First-principles data

We ran RPBE on molybdenum on a lattice site in fcc Al (remark: the same calculation in PBEsol missed its lab check) and found that its relaxation volume is -5.3 Å³, its slope of the formation energy with tensile biaxial strain in the (111) plane is 27 meV/% and its slope of the formation energy with tensile strain under uniaxial stress along [100] is 7 meV/%.